Simulation summary

| Crystal | Space group | Theory | Remark | net magnetic moment μ [μB per atom] |
|---|---|---|---|---|
| beta-Ag2MoO4 | - | DFT (r2SCAN) | - | 0.00 |
| ZrZnPN | P3m1 | HSE06+D3 | - | 0.00 |
| ThAu3N | P4/nmm, No. 129 | DFT (r2SCAN) | - | 0.00 |
| ordered Mg0.5Zn0.5O | R-3m, No. 166 | r2SCAN+rVV10 | - | 0.00 |
| LiP | P21/c, No. 14 | DFT (r2SCAN) | - | 0.00 |
| tetragonal ZrH2 | - | r2SCAN+rVV10 | - | 0.00 |
| Na8O3(O2) | P4/mmm, No. 123 | DFT (r2SCAN) | - | 0.00 |
| Ti2Ta | I4/mmm, No. 139 | DFT (PBE) | - | 0.00 |
| MgPd2In2Sn | R3m | DFT (r2SCAN) | - | 0.00 |
| Cs3Cu4Se4 | C2/m, No. 12 | DFT (PBE) | - | 0.00 |
| CrMn3NiSb4 | Pm, No. 6 | DFT (r2SCAN) | - | 1.66 |
| LiBeN | P4/nmm | DFT (r2SCAN) | - | 0.00 |
| LaCo2Ge2 | I4/mmm, No. 139 | DFT (r2SCAN) | - | 0.00 |
| CoPt3Sb8 | R-3, No. 148 | DFT (r2SCAN) | - | 0.00 |
| Ti2W | I4/mmm | DFT (PBE) | - | 0.00 |
| LaCuSbAs | P4/nmm, No. 129 | DFT (PBEsol) | - | 0.00 |
| Ni3RhGa3Ge | R3, No. 146 | DFT (PBEsol) | - | 0.00 |
| Pt13Cu2Zn5 | P4/mmm, No. 123 | DFT (r2SCAN) | - | 0.00 |
| Cr3Si-type Mo3Sn | - | DFT (PBEsol) | - | 0.00 |
| RbSrCl3 | Pm-3m | r2SCAN+rVV10 | - | 0.00 |
| SmSCl | Pmmn | vdW-DF-cx | 4f moments left out | 0.00 |
| Ba(N3)2 | P21/m | DFT (r2SCAN) | - | 0.00 |
| KAgSc2S4 | R3m, No. 160 | DFT (r2SCAN) | - | 0.00 |
| CsNiCl3-type CsCdBr3 | - | r2SCAN+rVV10 | - | 0.00 |